Calculated properties

Calculations on the gas-phase dissociative ionization e⁻ + WS → W⁺ + S + 2 e⁻ with PBE0-D3(BJ)//ωB97X-D3(BJ) (remark: not checked against measurements; a ground state's spin is unsure) yield a thermochemical threshold energy at 0 K of 12.54 eV. Calculations on the etch step (*N)3SiF + HF(g) + NH3(g) → (*N)2SiF2 + *NH + NH3(g) (HF breaking the Si-N back bond, with NH3 as the proton's relay) on non-crystalline Si3N4 with surface concentrations [NH2] = 4.3 nm⁻² and [NH] = 4.3 nm⁻² (fourfold-coordinated Si, initially 1.61 Å from F and 1.74/1.74/1.75 Å from its N neighbors, 1.74 Å bond dissociates, 1.16 nm² simulation cell) with r2SCAN+rVV10 (remark: not checked against measurements; one patch of a glass that a learned potential made; one site of one small amorphous model; the surface is metastable, as it has a lower form) yield a co-adsorption energy of both molecules before reaction (negative if bound) of -1.49 eV. Calculations on wz-ZnO:Mg (25 at.% of cations) with Mg in unbroken [0001] columns (variable-cell relaxation to zero stress, Zn36Mg12O48 supercell) with r2SCAN+rVV10 yield a volume per cation site of 23.43 Å³, a c/a ratio of 1.598 and a mean internal parameter u of 0.3821. Calculations on breakdown of CHCCHCC already adsorbed on Al/Co-terminated CoAl(110) into CHCC* and CHC* with harmonic transition-state theory on r2SCAN+rVV10//rev-vdW-DF2 (remark: the same calculation in rev-vdW-DF2 missed its lab check on barriers; the slab's lower magnetic state isn't used) yield a log10 of the forward rate constant in s⁻¹ (200 °C) of -4.0, a log10 of the forward rate constant in s⁻¹ (300 °C) of -1.0, a log10 of the forward rate constant in s⁻¹ (400 °C) of 1.2 and a log10 of the backward rate constant in s⁻¹ (300 °C, per site at unit coverages) of 5.7. With HSE06 + Boltzmann transport with a constant relaxation time, we obtain for CrB-type AlHf (at the r2SCAN equilibrium geometry, lattice constants ordered a < c < b) (remark: the same calculation in r2SCAN missed its lab check on Hall coefficients for a constant mean free path; so anisotropic that a polycrystal's value can lie far from the mean) an ordinary weak-field Hall coefficient at 295 K (negative if electron-like) (field along a) of 11.6 ×10⁻¹⁰ m³/C, an ordinary weak-field Hall coefficient at 295 K (negative if electron-like) (field along b) of 0.716 ×10⁻¹⁰ m³/C, an ordinary weak-field Hall coefficient at 295 K (negative if electron-like) (field along c) of 1.03 ×10⁻¹⁰ m³/C and an ordinary weak-field Hall coefficient at 295 K (negative if electron-like) (averaged over directions) of 4.44 ×10⁻¹⁰ m³/C. With LAK on r2SCAN geometries, we obtain for an O atom (bonded to 3 In; 3.34 Å from the defect) at an O vacancy (charge 0; the missing O was bonded to 1 In, 1 Ga and 1 Zn; nearest metals Ga at 1.7 Å, Zn at 1.8 Å, In at 2.4 Å, Zn at 3.2 Å and In at 3.4 Å) in amorphous InGaZnO4 (remark: such values missed their lab check; a learned potential made the glass) a quadrupole coupling C_Q of ¹⁷O of 4.52 MHz. With PBEsol on r2SCAN geometries, we obtain for shear displacement of 1/6[11-2] across the (111) slip plane in scandium trialuminide (Al3Sc) (Pm-3m) (slip between atomic layers 2.34 Å apart, 2% in-plane biaxial tension) (remark: not checked against measurements) a unstable stacking fault energy (relaxed only along the normal) of 573 mJ/m² and a fault energy after the whole slip (relaxed only along the normal) of 531 mJ/m². With HSE06 ΔSCF on r2SCAN geometries, we obtain for an In atom (neighbours O at 2.09, 2.22, 2.24, 2.30 and 2.45 Å; H at 1.79 Å; nearest metal In at 3.11 Å; 1.79 Å from the defect) at an O vacancy holding two H (charge 0; as two H on metals; the missing O was bonded to 3 In and 1 Zn; nearest metals In at 2.0 Å, In at 2.5 Å, Zn at 2.5 Å, In at 2.7 Å and In at 2.8 Å) in amorphous InGaZnO_x (In/Ga/Zn molar ratio 5/1/3) (remark: not checked against measurements; a learned potential made the glass; includes a lasting rearrangement of the glass) a core-level In 3d binding-energy shift (relative to its element's mean in the defect-free film) of 0.03 eV. Calculations on an m-Hf0.5Zr0.5O2 (111) slab in vacuum (P21/c, 8 cation layers) (interleaved Hf and Zr planes, each face modified by 4 replacement(s) of one O with 2 F per 49 Å² cell) with r2SCAN on r2SCAN+rVV10 geometries (remark: not checked against measurements) yield a surface energy (mean of both faces, relative to the crystal and free HF and H2O at 0 K) of -0.92 J/m², an energy relative to the bulk monoclinic (P21/c) phase and free HF and H2O at 0 K of -176.0 meV per cation, an energy change from the bare film (per O replaced by 2 F, taking up HF and giving off H2O, negative if favorable) of -1.781 eV and a magnitude of the difference between its faces' vacuum levels of 0.03 eV. With RPBE//rev-vdW-DF2, we obtain for an adlayer of atomic N on Si-terminated NbSi2(10-12) (1.53 nm² cell) (remark: not checked against measurements; the surface itself rearranges; lies above a mixture of thinner and denser layers in rev-vdW-DF2) a mean formation energy per adsorbate (7.8 per nm², against N2(g)) of -0.42 eV and a mean formation energy per adsorbate (9.8 per nm², against N2(g)) of -0.35 eV. Calculations on the reaction Rh(acac)3* → Rh(CH3C(O)CHC(CH2)O)(acac)2* + H* on Rh(111) precovered with 0.6 acac per nm² (1.57 nm² cell, acac: acetylacetonate) with RPBE//rev-vdW-DF2 (remark: any barrier to entering the layer is left out) yield an energy of the transition state relative to the gas-phase reactant of 2.40 eV. With binary-encounter-Bethe (BEB) theory on Hartree-Fock orbitals with an ωB97M-V threshold, we obtain for gaseous MoCl3I (name: trichloroiodomolybdenum) (remark: not checked against measurements; its ionization threshold is unsure; Hartree-Fock's electronic state may differ from DFT's) a peak total electron-impact ionization cross section of 17.7 Å² and an electron energy at the peak of the ionization cross section of 68 eV. Calculations on the gas-phase reaction HMe-amd → CH3NHC(CH3)N + CH3 (HMe-amd: N,N'-dimethylacetamidine) with ωB97M(2)//PBE0-D3(BJ) yield a reaction enthalpy at 298 K of 328.0 kJ/mol. With r2SCAN+rVV10, we obtain for Hf0.5Zr0.5O2 in the tetragonal P42/nmc phase with 3.12% lanthanum and 3.12% tantalum substitution on the cation sublattice (relaxed lattice parameters and positions (zero stress), one Hf15Zr15LaTaO64 SQS, no configurational averaging) (remark: not checked against measurements) a Hill bulk modulus of 193 GPa and a Hill shear modulus of 56 GPa. Calculations on surface decomposition of MoBr3* to MoBr2* + Br* on the Si termination of tetragonal-phase MoSi2(112) with optB88-vdW//rev-vdW-DF2 (remark: this method puts whole depositions too far uphill) yield a reaction energy (each species adsorbed separately) of -0.38 eV. With ωB97M-V//ωB97X-D3(BJ), we obtain for the gas-phase reaction Cu(dmap)2 + H → Cu(CH3N(CH2)CH2CH(CH3)O)(dmap) + H2 (dmap: 1-dimethylamino-2-propoxide) (remark: this method missed its lab check on activation energies; spin-contaminated) an activation enthalpy at 298 K (from separated reactants, singlet path) of 32.7 kJ/mol. Calculations on OsScGe (P-62m) (r2SCAN-optimized geometry) with DFT-r2SCAN yield a product ρλ of resistivity and mean free path (constant mean free path, along a) of 322 ×10⁻¹⁶ Ω m², a product ρλ of resistivity and mean free path (constant mean free path, along c) of 11.8 ×10⁻¹⁶ Ω m² and a product ρλ of resistivity and mean free path (constant mean free path, from the conductivity's mean over directions) of 32.9 ×10⁻¹⁶ Ω m². Calculations on the gas-phase dissociative ionization e⁻ + SnHCl → SnCl + H⁺ + 2 e⁻ with ωB97M-V//ωB97X-D3(BJ) (remark: not checked against measurements) yield a thermochemical threshold energy at 0 K of 15.96 eV. With r2SCAN+rVV10, we obtain for SiCl4 adsorbed on Si(100)-(2×1) with one NH2 and one H per dimer, all NH2 on the same side of the row (molecularly adsorbed at 0.85 per nm²) a deformation energy of the surface of 0.41 eV, a deformation energy of the adsorbate of 1.36 eV, an interaction energy of the deformed adsorbate and surface of -2.18 eV, a nonlocal dispersion term of the adsorption energy of -0.41 eV, a zero-point energy change on adsorption of 0.02 eV and a highest harmonic wavenumber of the adsorbate of 549 cm-1. With DFT-r2SCAN, we obtain for a Be interstitial (Be_i) in CuAu-I ordered In0.5Ga0.5As (ordered alloy, at the energy minimum of the migration path) (remark: a rival form or path lies close; not checked against measurements) a lowest principal value of the elastic dipole (positive if it expands the crystal) (charge +2, Fermi level at the valence band top) of 1.8 eV, a middle principal value of the elastic dipole (positive if it expands the crystal) (charge +2, Fermi level at the valence band top) of 6.1 eV and a highest principal value of the elastic dipole (positive if it expands the crystal) (charge +2, Fermi level at the valence band top) of 6.1 eV. With DFT-r2SCAN, we obtain for an O atom (bonded to 3 In; 3.55 Å from the defect) at interstitial H (charge -1; as H on metal; nearest metals In at 2.0 Å, In at 2.0 Å, In at 2.5 Å, In at 3.0 Å and Zn at 3.1 Å) in amorphous InGaZnO_x (In/Ga/Zn molar ratio 10/1/1) (remark: not checked against measurements; a learned potential made the glass; usually not the lowest form at this charge; without the cell's charged background, about 0.2 eV higher per unit of positive charge; with the core hole its sign may differ) an initial-state O 1s binding-energy shift (relative to its element's mean in the defect-free film) of -0.49 eV and an initial-state O 1s binding-energy shift (relative to the same atom without the defect) of -0.26 eV. Calculations on the F-vacancy pair (F_O–V_O) in monoclinic zirconium dioxide (ground-state structure at each charge state q) with DFT-HSE06 (remark: not checked against measurements) yield a relaxation volume (charge -1, Fermi level at the valence band top) of 1.2 Å³, a relaxation volume (charge -1, Fermi level at the conduction band bottom) of 1.8 Å³, a slope of the formation energy with tensile biaxial strain in the (001) plane (charge -1, Fermi level at the valence band top) of -112 meV/% and a slope of the formation energy with tensile strain under uniaxial stress along [100] (charge -1, Fermi level at the valence band top) of -48 meV/%. Calculations on Mg at the Al position (Mg_Al) in alpha-aluminum oxide (charge 0, spin 1/2, about C1 symmetry, nucleus: O with 3 Al at 1.81 to 1.93 Å and 1 Mg at 1.94 Å, 2.95 Å from the atom with the most spin) with PBEsol on HSE06 geometries yield an isotropic ¹⁷O hyperfine coupling a of -0.52 MHz, an axial ¹⁷O hyperfine coupling b (A∥ = a + 2b) of -5.11 MHz, a quadrupole coupling eQVzz/h of ¹⁷O of 2.44 MHz and a net spin on the atom (in its Voronoi cell) of 0.030 electrons. Calculations on the CH3C* ⟶ CH2C* + H* dissociation on the mixed Ru/Si-terminated (110) facet of RuSi (CsCl type) with rev-vdW-DF2 yield a C-H distance in the transition state (breaking bond) of 1.80 Å, a magnitude of the transition state's imaginary frequency (rigid slab) of 530 cm-1, a net Bader charge on the adsorbate in the transition state of -1.03 e and a zero-point correction to the forward barrier of -0.12 eV. Calculations on gaseous SiF(NMe2)3 with PBE0-D3(BJ) yield a dipole moment of 1.85 D, a HOMO energy of -6.40 eV, a computed HOMO-LUMO gap of 6.12 eV, a zero-point energy of 661.3 kJ/mol, a standard entropy at 298 K of 517 J/(mol K) and a harmonic wavenumber of the strongest infrared band of 2982 cm-1. Calculations on one N atom captured by the Ta monovacancy in tantalum monocarbide (TaC) (Fm-3m) (N coordinated to 5 Ta, host C in off-lattice positions) with DFT-r2SCAN yield a Bader charge of N of -1.68 e and a Bader volume of N of 11.7 Å³. With r2SCAN+rVV10, we obtain for Ca and Si co-doped wurtzite AlN (16.7% and 16.7% of cation sites, respectively) ((0001)-oriented film at -3% biaxial strain, single Al32Ca8Si8N48 special quasirandom structure) (remark: not checked against measurements) a static permittivity perpendicular to c (at fixed strain) of 8.65 and a static permittivity along c (at fixed strain) of 10.85. With r2SCAN-D4/SMD//B3LYP-D4, we obtain for the aqueous oxidation of the Ge-Si bond of Ge(SiH3)(OH)2-SiH3 (a cluster model of SiGe) by H2O2 (1 further explicit water, etchant at 1 mol/L, multistep oxidation) (remark: this method missed its lab check; ωB97M-V's barriers for Ge and SiGe are far above those from measured etch rates) a Gibbs energy barrier at 25 °C (largest rise from the reactants or any minimum reached first) of 89.8 kJ/mol and a log10 of the Eyring rate per bond in s⁻¹ (25 °C, 1 mol/L of etchant) of -2.9. Calculations on Hf0.5Zr0.5O2 in the tetragonal P42/nmc phase with 3.12% aluminum and 3.12% tantalum substitution on the cation sublattice (relaxed lattice parameters and positions (zero stress), one Hf15Zr15AlTaO64 SQS, no configurational averaging) with HSE06 on r2SCAN+rVV10 geometries (remark: not checked against measurements) yield a computed band gap (counting any defect levels) of 5.60 eV. With DFT-r2SCAN, we obtain for Si at the Mo position (Si_Mo) in dimolybdenum nitride (Mo2N) (I41/amd) (chemical-potential range limited by precipitation of the pure elements or by vacancies forming spontaneously, without other compounds as competing phases) (remark: not checked against measurements; the host's order may not be its lowest; the perfect host can distort, which makes this less sure; may not be converged with the cell's size) a solution energy (Mo-rich, Si from bulk Si) of 0.21 eV and a solution energy (N-rich, Si from bulk Si) of 0.19 eV. With B2GP-PLYP-D3(BJ)//ωB97X-D3(BJ), we obtain for vapor-phase CH3CF3 splitting into neutral CF3 and CH3 fragments (parent molecule: 1,1,1-trifluoroethane) (remark: not checked against measurements) a bond dissociation energy at 0 K of 4.26 eV. With DFT-r2SCAN, we obtain for C at the coincidence interface of Rh(111) with N-terminated wurtzite AlN(000-1) (one solute atom per 0.75 nm², matched at 4:3 surface cells, rotated by 30°, AlN strained by -0.1% and -0.1%) (remark: not checked against measurements; an idealized interface, with no sites tried inside the AlN) a free-surface segregation energy from an interstitial site in bulk Rh (negative if bound) (solute on the Rh fracture surface) of -0.75 eV.